Calculated properties

According to r2SCAN meta-GGA, InAuNi2 (space group P4/mmm) has an energy of formation of -0.11 eV per atom. According to LDA (VWN), Ti3In (space group I4/mmm) (-1% uniaxial strain along [001]) has a calculated band gap of 0.00 eV. According to GFN1-xTB (tight binding), Pb4SSe2Te (space group P2/m) (+1.6% biaxial strain parallel to (001)) (remark: without LO-TO splitting) has a top optical phonon of 221 cm⁻¹. According to PET-OMAD-S (machine-learned potential), NaGeAs (space group P63mc) has a shear modulus (Hill average) of 21.48 GPa, a Young's modulus (Hill average) of 53.42 GPa, an elastic constant C11 of 79.53 GPa, an elastic constant C12 of 19.32 GPa, an elastic constant C13 of 18.39 GPa and an elastic constant C33 of 49.11 GPa. At the vdW-DF-C09 level, AuKF6 (space group R-3) (remark: without LO-TO splitting) shows a top optical phonon of 589 cm⁻¹. At the vdW-DF2 level, Fe2O3 (space group R-3c) shows an energy of formation of -1.55 eV per atom. Measurements on it find a formation enthalpy of -196.5 kcal/mol, or -1.704 eV/atom (hematite, 298 K). According to SevenNet-0 (machine-learned potential), ZrLuF6 (space group Fm-3m) has a volume of 19.4 Å³ per atom. At the HSE06 hybrid DFT level, ZnBa3N2O (space group P4/mmm) (remark: without LO-TO splitting) shows a top optical phonon of 645 cm⁻¹.